Simulation summary

[PBEsol on HSE06 bands + spin-orbit coupling] Sc2Se3 [Immm]: electron mobility at 300 K (mean over directions) = 87.47 cm²/(V s), electron mobility at 300 K (along the stress) = 37.53 cm²/(V s), electron mobility at 300 K (across the stress, on average) = 112.5 cm²/(V s), hole mobility at 300 K (mean over directions) = 158.0 cm²/(V s), hole mobility at 300 K (along the stress) = 138.9 cm²/(V s), hole mobility at 300 K (across the stress, on average) = 167.6 cm²/(V s)
[WC] BeZn4SeTe4 [Imm2], +1.5% biaxial strain in the (001) plane, other dimensions held: calculated band gap = 1.18 eV
[GGA-PBEsol] Ti4Co7Ni [P2/m, #10], P = 20 GPa: density of states within about 0.4 eV of the Fermi level = 1.251 states/eV per atom
[r²SCAN] ScTiZr6Cu4 [I4mm, #107], biaxial ε_∥ = -1.2%, (001) plane (remark: without LO-TO splitting): highest zone-center phonon = 256 cm⁻¹